Simulation summary

bismuth magnesium titanate in No. 146; HSE06; calculated least direct gap 4.26 eV; density 7.70 g/cm³; energy above competing phases 25 meV/atom
OsSbP in No. 14; r2SCAN; calculated least direct gap 0.75 eV